Computed values

[DFT (r2SCAN)] SiO2 in P6422, +4.5% uniaxial deformation along [1-100], cell otherwise fixed: mean nearest-neighbor separation = 1.625 Å, shortest center-to-vertex distance in the O coordination polyhedron = 1.619 Å, longest O bond length in the first coordination shell = 1.630 Å